First-principles data

[DFT (PBEsol)] InNi8Sc3 in R3m, #160, In-site Mg, 1 in every 4 substituted: electronic DOS in a window of about ±0.4 eV centered on the Fermi energy = 0.828 states/eV per atom
[DFT (PBEsol)] BiInAu4Sb2 in I4/mmm, #139, neutral In-on-Bi antisite, 32-atom supercell: electronic DOS in a window of about ±0.4 eV centered on the Fermi energy = 0.453 states/eV per atom